- ScTiAl₆ in P6̄m2: MS1 volume 16.6 Å³ per atom
- LiK₂Rb₂F₅ in C2/m: r²SCAN+SOC formation energy -2.84 eV per atom
- Li₂InAlSeS₃ in P1, +1.6% biaxial strain in the (001) plane: GGA-PBEsol energy relative to the unstrained cell 1.233 meV/atom, mean in-plane stress, positive in tension 0.556 GPa
- Ti₃In₅ in Pmmm: MACE-MPA-0 (machine-learned potential) (remark: without LO-TO splitting) highest zone-center phonon frequency 196 cm⁻¹